Calculated properties

- dissociation of adsorbed (CH3)2NNH2 into adsorbed CH3N(CH2)NH2 and H on O-precovered Mo(110) (10.7 O atoms per nm²), 1.12 nm² cell: RPBE//rev-vdW-DF2 (remark: the layer has a lower arrangement that the search missed; the barrier may be too high, as the path starts above the reactants' lowest state; the layer rearranges into a higher form than its reference, and a lower one may exist; any barrier to entering the layer is left out) energy of the transition state relative to the gas-phase reactant 1.37 eV
- reaction Rh(C2H4)2(Cp)* → Rh(C2H4)(Cp)* + C2H4* on Rh(100): RPBE//rev-vdW-DF2 (remark: an earlier saddle may be higher) energy of the transition state relative to the gas-phase reactant -0.51 eV
- the reaction Ru(acac)3* → Ru(CH3C(O)CHC(CH2)O)(acac)2* + H* on Ru(0001) precovered with 23.9 B per nm², 1.59 nm² cell, acac: acetylacetonate: RPBE//rev-vdW-DF2 (remark: the surface itself rearranges; the layer rearranges into a lower form than its reference; the search may have missed a lower arrangement of the layer) energy of the transition state relative to the gas-phase reactant 2.07 eV, energy of the transition state less that on the clean surface, both relative to the gas 0.77 eV
- the reaction Co(iPr-dad)2* → Co(CH3CH(CH3)NCHCNCH(CH3)CH3)(iPr-dad)* + H* on Co/Si-terminated CoSi(100) precovered with 1.9 N(CH3)2 per nm², 1.56 nm² cell, iPr-dad: 1,4-diisopropyl-1,4-diazabutadiene: RPBE//rev-vdW-DF2 (remark: any barrier to entering the layer is left out; the top lies below the separated reactants or products) energy of the transition state relative to the gas-phase reactant 1.99 eV